DFT results

surface reaction SiH3N(CH3)2* → SiH2N(CH3)2* + H* on silicon-terminated NbSi2(10-12) precovered with 3.9 N(CH3)2/nm², 1.53 nm² cell / optB88-vdW//rev-vdW-DF2 (remark: the same calculation in rev-vdW-DF2 missed its lab check on clean surfaces' barriers; the layer rearranges into a higher form than its reference, and a lower one may exist; getting through the layer probably has a higher barrier; no saddle, as the path falls straight to the products) / energy of the proposed path's top relative to the gas-phase reactant: -0.33 eV
the reaction AlH3(N(CH3)3)* → AlH3* + N(CH3)3* on Al/Sc-terminated Al3Sc(111) precovered with 5.2 I per nm², 1.16 nm² cell / optB88-vdW//rev-vdW-DF2 (remark: the same calculation in rev-vdW-DF2 missed its lab check on clean surfaces' barriers; no saddle was found on the path) / energy of the proposed path's top relative to the gas-phase reactant: -0.03 eV / energy of the proposed path's top less that on the clean surface, both relative to the gas: 0.84 eV